Relaxed structures from a DFT study of Al on Hf's site next to Ti on Hf's site in HfO2 (P21/c)

They can include metastable forms, forms that only their symmetry keeps from distorting, and reference structures, such as a clean host or a free molecule. Many lattices were held, and may come from another functional. Learned potentials proposed many of the starting structures, and made any amorphous part.

A supercell with the defect (1 Al, 46 Hf, 96 O and 1 Ti atoms, net moment 1 μB), relaxed in HSE06:
144
Lattice="-4.2489 10.3633 -5.2169 4.2489 10.3633 5.2169 11.0918 -5.1816 -5.2374" pbc="T T T"
Al 7.769 5.158 -8.663
O 6.285 6.399 -8.111
O 6.708 3.845 -7.708
O 6.647 8.983 -7.734
O 8.505 0.883 -7.05
O 8.485 6.018 -7.089
O 3.397 6.087 -7.065
O 8.497 11.234 -7.052
Hf 5.104 4.969 -6.785
Hf 5.094 10.127 -6.763
Hf 7.336 7.516 -6.369
Hf 7.321 2.359 -6.307
Hf 2.189 7.556 -6.31
O 8.974 -1.657 -6.01
O 3.909 3.485 -6.018
O 9.026 3.467 -6.011
O 9.026 8.636 -6.034
O -1.217 8.672 -6.004
O 3.89 8.659 -6.011
O 10.852 1.266 -5.352
O 10.855 6.441 -5.358
O 5.75 6.452 -5.404
O 5.752 11.632 -5.356
O 10.865 11.66 -5.356
O 5.747 1.253 -5.342
O 0.621 6.446 -5.344
O 0.592 11.626 -5.335
O 6.216 3.928 -5.108
O 1.093 9.118 -5.109
O 6.218 9.11 -5.126
O 8.057 6.875 -4.46
O 8.06 1.704 -4.424
O 2.943 6.875 -4.436
O -2.287 11.87 -4.431
O 2.923 12.08 -4.435
O 8.078 12.083 -4.447
Hf 9.833 -2.421 -4.191
Hf 4.661 7.989 -4.156
Hf 9.76 7.984 -4.153
Hf 4.65 13.175 -4.151
Hf 9.803 13.223 -4.154
Hf 4.657 2.801 -4.148
Hf 9.771 2.805 -4.141
Hf -0.486 8.01 -4.125
Hf -0.458 13.17 -4.138
Hf 6.897 0.194 -3.7
Hf 11.978 0.209 -3.722
Hf 1.758 5.4 -3.703
Hf 6.874 5.395 -3.709
Hf 11.999 5.397 -3.707
Hf 1.759 10.576 -3.7
Hf 6.884 10.592 -3.727
Hf 11.997 10.586 -3.698
Hf 6.88 15.772 -3.709
O 8.596 -0.909 -3.411
O 3.452 4.275 -3.392
O 8.58 4.296 -3.406
O -1.687 9.479 -3.391
O 3.464 9.476 -3.416
O 8.583 9.478 -3.42
O 8.568 14.637 -3.395
O 3.459 14.675 -3.417
O 5.298 6.496 -2.752
O 5.31 11.696 -2.755
O 5.306 1.325 -2.728
O 10.436 1.319 -2.741
O 0.201 6.501 -2.73
O 10.418 6.513 -2.742
O 0.184 11.701 -2.737
O 10.432 11.706 -2.738
O 5.311 16.883 -2.735
O 5.764 -1.33 -2.493
O 0.683 3.762 -2.461
O 5.768 3.839 -2.491
O 10.902 3.845 -2.506
O 0.654 9.027 -2.501
O 5.778 9.022 -2.509
O 10.896 9.033 -2.511
O 0.661 14.213 -2.511
O 5.772 14.218 -2.503
O 7.624 0.869 -1.82
O 2.443 0.955 -1.761
O 2.492 6.042 -1.813
O 7.623 6.069 -1.831
O 12.735 6.072 -1.845
O 2.498 11.237 -1.823
O 7.624 11.251 -1.841
O 2.494 16.45 -1.825
Hf 4.205 -0.204 -1.523
Hf -0.877 4.939 -1.505
Hf 4.164 4.918 -1.523
Hf 9.337 4.97 -1.539
Hf -0.898 10.142 -1.526
Hf 4.217 10.142 -1.544
Hf 9.33 10.149 -1.543
Hf -0.893 15.33 -1.517
Hf 4.21 15.337 -1.535
Ti 1.286 2.34 -1.186
Hf 6.445 2.363 -1.103
Hf 11.59 2.381 -1.093
Hf 6.428 7.545 -1.102
Hf 1.32 7.553 -1.084
Hf 11.562 7.561 -1.094
Hf 1.325 12.738 -1.089
Hf 6.452 12.744 -1.108
Hf 1.332 17.941 -1.079
O 2.927 3.404 -0.76
O 8.138 3.477 -0.805
O 13.309 3.488 -0.814
O 3.036 8.645 -0.801
O 8.132 8.668 -0.794
O 3.032 13.84 -0.811
O -0.251 1.531 -0.402
O 4.886 11.624 -0.162
O 4.873 6.419 -0.135
O 9.985 6.449 -0.122
O 5.289 3.906 0.111
O 10.465 3.931 0.1
O 0.263 3.954 0.118
O 0.251 9.101 0.121
O 5.339 9.107 0.115
O 10.451 9.101 0.11
O 0.236 14.306 0.113
O 5.346 14.294 0.112
O 0.224 19.681 0.228
O 12.341 6.857 0.749
O 2.082 6.873 0.79
O 7.175 6.904 0.787
O 2.073 12.081 0.781
O 7.194 12.066 0.776
O 2.068 17.269 0.795
Hf 3.772 7.997 1.091
Hf 8.885 8 1.076
Hf 3.789 13.166 1.069
Hf 5.997 5.409 1.514
Hf 5.996 10.585 1.491
O 2.563 4.218 1.834
O 2.622 9.495 1.819
O 7.7 9.502 1.839
O 2.632 14.671 1.814
O 4.467 11.673 2.404
O 4.43 6.51 2.483
O 4.924 9.036 2.751
Hf 3.398 10.216 3.72
